Calculated properties

Within r2SCAN+rVV10, orthorhombic Hg2PoTe (Cmmm) is found to have a formation energy per atom of -0.03 eV atom⁻¹.
monoclinic Fe2VSe3 (P21/m) was studied in r2SCAN+rVV10, where its formation energy per atom equals -0.58 eV atom⁻¹.
Within HSEsol, monoclinic AgNiCoO4 (P21) is found to have a formation energy per atom of -0.90 eV atom⁻¹.
Within DFT (r2SCAN), rhombohedral K9Na3HgBe5F24 (R3) is found to have a formation energy per atom of -3.12 eV atom⁻¹.